a substrate-free HfO2 film with a thickness of 8 cation layers, cut parallel to the (110) plane of the polar Pca21 crystal (polar c direction, ε∥ = -1.5% (biaxial), both faces bare) was studied in r2SCAN+rVV10 (remark: not checked against measurements), where its mean bond length in cation layer 1 (counted from the surface, mean of both faces) equals 2.054 Å, its mean bond length in cation layer 2 (counted from the surface, mean of both faces) equals 2.114 Å, its mean bond length in cation layer 3 (counted from the surface, mean of both faces) equals 2.115 Å and its mean bond length in cation layer 4 (counted from the surface, mean of both faces) equals 2.119 Å.